formula & symmetry & case & method & remark & result \\
\hline
B1 Rh6 Ti2 & Fm$\bar{3}$m & relaxed using the r2SCAN functional & LAK + Boltzmann transport with a constant mean free path & the same calculation in r2SCAN missed its lab check & normal Hall coefficient at 295 K (low field, negative for n-type conduction) 0.125 ×10⁻¹⁰ m³/C \\
N1 Re3 & P$\bar{6}$m2 & relaxed using the r2SCAN functional & LAK + Boltzmann transport with a constant relaxation time & the same calculation in r2SCAN missed its lab check on Hall coefficients for a constant mean free path & ordinary R$_H$ at 295 K (H ∥ a, low-field limit, negative if electron-like) -0.095 ×10⁻¹⁰ m³/C; normal Hall coefficient at 295 K in a weak magnetic field parallel to c (negative for n-type conduction) -1.88 ×10⁻¹⁰ m³/C; direction-averaged ordinary low-field Hall coefficient R$_H$ at 295 K (negative for electrons) -0.689 ×10⁻¹⁰ m³/C \\
Ca1 Pt5 & P6/mmm & relaxed using the r2SCAN functional & PBEsol + Boltzmann transport with a constant relaxation time & the same calculation in r2SCAN missed its lab check on Hall coefficients for a constant mean free path; the mean Hall coefficient's sign depends on the scattering that is assumed & ordinary R$_H$ at 295 K (H ∥ a, low-field limit, negative if electron-like) 0.756 ×10⁻¹⁰ m³/C; normal Hall coefficient at 295 K in a weak magnetic field parallel to c (negative for n-type conduction) 1.95 ×10⁻¹⁰ m³/C; direction-averaged ordinary low-field Hall coefficient R$_H$ at 295 K (negative for electrons) 1.16 ×10⁻¹⁰ m³/C \\
BaNi2P2 & I4/mmm & r2SCAN structure & LAK + Boltzmann transport with a constant relaxation time & the same calculation in r2SCAN missed its lab check on Hall coefficients for a constant mean free path; a component's sign depends on the scattering that is assumed; so anisotropic that a polycrystal's value can lie far from the mean & ordinary R$_H$ at 295 K (H ∥ a, low-field limit, negative if electron-like) -0.745 ×10⁻¹⁰ m³/C; normal Hall coefficient at 295 K in a weak magnetic field parallel to c (negative for n-type conduction) -0.311 ×10⁻¹⁰ m³/C; direction-averaged ordinary low-field Hall coefficient R$_H$ at 295 K (negative for electrons) -0.601 ×10⁻¹⁰ m³/C \\
delta-hafnium nitride & - & relaxed using the r2SCAN functional & r2SCAN + Boltzmann transport with a constant relaxation time & this method missed its lab check on Hall coefficients for a constant mean free path & normal Hall coefficient at 295 K (low field, negative for n-type conduction) -1.22 ×10⁻¹⁰ m³/C \\
Ag1 Sn1 Y1 & P6$_3$mc & relaxed using the r2SCAN functional & r2SCAN + spin-orbit coupling + Boltzmann transport with a constant relaxation time & the same calculation in r2SCAN missed its lab check on Hall coefficients for a constant mean free path; the mean Hall coefficient's sign depends on the scattering that is assumed; so anisotropic that a polycrystal's value can lie far from the mean & ordinary R$_H$ at 295 K (H ∥ a, low-field limit, negative if electron-like) 43.5 ×10⁻¹⁰ m³/C; normal Hall coefficient at 295 K in a weak magnetic field parallel to c (negative for n-type conduction) 70.4 ×10⁻¹⁰ m³/C; direction-averaged ordinary low-field Hall coefficient R$_H$ at 295 K (negative for electrons) 52.5 ×10⁻¹⁰ m³/C \\
Mg1 Ni6 Si6 & P6/mmm & relaxed using the r2SCAN functional & PBEsol + Boltzmann transport with a constant mean free path & the same calculation in r2SCAN missed its lab check; a component's sign depends on the scattering that is assumed; so anisotropic that a polycrystal's value can lie far from the mean & ordinary R$_H$ at 295 K (H ∥ a, low-field limit, negative if electron-like) -1.67 ×10⁻¹⁰ m³/C; normal Hall coefficient at 295 K in a weak magnetic field parallel to c (negative for n-type conduction) -5.32 ×10⁻¹⁰ m³/C; direction-averaged ordinary low-field Hall coefficient R$_H$ at 295 K (negative for electrons) -2.88 ×10⁻¹⁰ m³/C \\
Lu2 Ni12 P7 & P$\bar{6}$ & relaxed using the r2SCAN functional & LAK + Boltzmann transport with a constant relaxation time & the same calculation in r2SCAN missed its lab check on Hall coefficients for a constant mean free path; a component's sign depends on the scattering that is assumed; so anisotropic that a polycrystal's value can lie far from the mean & ordinary R$_H$ at 295 K (H ∥ a, low-field limit, negative if electron-like) 0.977 ×10⁻¹⁰ m³/C; normal Hall coefficient at 295 K in a weak magnetic field parallel to c (negative for n-type conduction) 9.94 ×10⁻¹⁰ m³/C; direction-averaged ordinary low-field Hall coefficient R$_H$ at 295 K (negative for electrons) 3.97 ×10⁻¹⁰ m³/C \\